Crystal	Symmetry	Case	Method	Work function [eV]
tetragonal AlGa$_2$Li	P4/mmm, no. 123	(311) surface	r2SCAN meta-GGA	4.07
rhombohedral V$_2$TiN$_3$	R-3m, no. 166	(01-18) surface	r2SCAN meta-GGA	3.41
Sc3Se2S2	C2/m	(31-1) surface	r2SCAN meta-GGA	3.80
cubic CuSi$_2$	Fm-3m, no. 225	(211) surface	r2SCAN meta-GGA	4.76
hexagonal TaScN$_2$	P6$_3$/mmc, no. 194	(0001) surface	r2SCAN meta-GGA	3.47
tetragonal Sn$_3$Ba$_5$	I4/mcm, no. 140	(001) surface	r2SCAN meta-GGA	3.16
hexagonal ordered Ta$_{0.5}$Nb$_{0.5}$C	P6$_3$/mmc, no. 194	(10-10) surface	r2SCAN meta-GGA	3.43
hexagonal ordered U$_2$W$_{0.5}$Mo$_{0.5}$	P6/mmm, no. 191	(10-13) surface	DFT-LDA	4.09
cubic Mo$_2$TiGe	Fm-3m, no. 225	(210) surface	DFT (PBEsol)	3.91
cubic Sn$_3$Pt$_2$Sb	Pn-3m, no. 224	(111) surface	r2SCAN meta-GGA	4.31
tetragonal Bi$_2$Ba$_2$RbO$_7$	I4/mmm, no. 139	(001) surface	r2SCAN meta-GGA	2.55
tetragonal SnNb$_2$Hf	P4$_2$/mmc, no. 131	(211) surface	DFT (PBEsol)	3.86